DFT results

formula & case & method & remark & result \\
\hline
amorphous In-Ga-O with In:Ga = 2:1 & O atom (bonded to 1 In and 2 Ga; 3.69 Å from the defect) at an O vacancy (charge 0; the missing O was bonded to 2 In and 1 Ga; nearest metals Ga at 1.6 Å, In at 2.0 Å, In at 2.6 Å, In at 3.1 Å and In at 3.4 Å) & HSE06 on r2SCAN geometries & such values missed their lab check; a learned potential made the glass & quadrupole coupling C_Q of ¹⁷O -3.74 MHz \\
amorphous indium gallium zinc oxide with an atomic ratio of In:Ga:Zn = 2:1:3 & O atom (bonded to 2 In and 2 Zn at 1.92 to 2.41 Å), melt-quench model no. 3, without defects & r2SCAN with semicore states & such values missed their lab check; a learned potential made the glass & quadrupole coupling C_Q of ¹⁷O -4.08 MHz \\
amorphous In-Zn-O with In:Zn = 2:1 & O atom (bonded to 3 In and 1 Zn at 2.09 to 2.28 Å), melt-quench model no. 7, without defects & LAK on r2SCAN geometries & such values missed their lab check; a learned potential made the glass & quadrupole coupling C_Q of ¹⁷O 2.04 MHz \\
amorphous In-Zn oxide (In:Zn = 5:1) & O atom (bonded to 4 In; 2.96 Å from the defect) at an O vacancy holding one H (charge -1; as H on metal; the missing O was bonded to 3 In; nearest metals In at 1.8 Å, In at 2.1 Å, In at 2.4 Å, In at 3.4 Å and In at 3.6 Å) & r²SCAN & such values missed their lab check; a learned potential made the glass; it may ionize in a larger cell; metals trap two of the electrons, and in HSE06 such forms are almost never as stable as charge +1 & quadrupole coupling C_Q of ¹⁷O 3.11 MHz; field-gradient asymmetry η 0.71 \\
amorphous In-Zn-O with In:Zn = 1:2 & O atom (bonded to 2 In and 2 Zn; 3.24 Å from the defect) at an O vacancy holding one H (charge -1; as H on metal; the missing O was bonded to 4 Zn; nearest metals Zn at 1.7 Å, Zn at 1.7 Å, Zn at 1.9 Å, Zn at 2.3 Å and Zn at 3.2 Å) & LAK on r2SCAN geometries & such values missed their lab check; a learned potential made the glass; it may ionize in a larger cell; metals trap two of the electrons, and in HSE06 such forms are almost never as stable as charge +1 & quadrupole coupling C_Q of ¹⁷O 2.97 MHz \\
amorphous In-Ga-O with In:Ga = 1:5 & O atom (neighbours Ga at 1.77 Å (which has 4 O), Ga at 1.78 Å (4 O); 3.11 Å from the defect) at interstitial H (charge -1; as H on metal; nearest metals Ga at 1.5 Å, In at 2.5 Å, Ga at 2.8 Å, Ga at 2.9 Å and Ga at 3.2 Å) & r²SCAN & such values missed their lab check; a learned potential made the glass; usually not the lowest form at this charge & quadrupole coupling C_Q of ¹⁷O -6.20 MHz; field-gradient asymmetry η 0.46 \\
amorphous Ga-Zn-O with Ga:Zn = 5:1 & O atom (bonded to 3 Ga; 2.59 Å from the defect) at an O vacancy holding two H (charge 0; as two H on metals; the missing O was bonded to 2 Ga and 1 Zn; nearest metals Ga at 1.7 Å, Ga at 1.9 Å, Zn at 2.0 Å, Ga at 3.0 Å and Ga at 3.2 Å) & r²SCAN & such values missed their lab check; a learned potential made the glass & quadrupole coupling C_Q of ¹⁷O 6.29 MHz; field-gradient asymmetry η 0.28 \\
amorphous In-Ga-Zn oxide (In:Ga:Zn = 3:2:1) & O atom (bonded to 2 In and 1 Ga; 3.78 Å from the defect) at interstitial H (charge -1; as H on metal; nearest metals Ga at 1.7 Å, In at 2.1 Å, In at 2.1 Å, In at 2.9 Å and Ga at 3.2 Å) & r²SCAN & such values missed their lab check; a learned potential made the glass; usually not the lowest form at this charge & quadrupole coupling C_Q of ¹⁷O 1.91 MHz; field-gradient asymmetry η 0.34 \\